Computed values

r2SCAN+rVV10 run on romarchite (tin(II) oxide), (102) face, terminated by SnO over SnO finished: surface energy = 0.51 J/m2
r2SCAN meta-GGA run on Al2 Sm1 Zn2(112) surface (space group I4/mmm), terminated by Zn over SmAl2 finished: outer atoms move out from slab middle (Zn) = -0.09 Å
r2SCAN meta-GGA run on Co2 Er1 Si2(101) surface (space group I4/mmm), terminated by a half-occupied layer of Er over Co finished: outer atoms move out from slab middle (Er) = -0.22 Å
r2SCAN+rVV10 with HSE06 band edges run on Zn(NH3)CO3 (space group Pna2_1) (remark: only lower bounds) finished: p type limit above valence band = 1.73 eV, n type limit below conduction band = 1.57 eV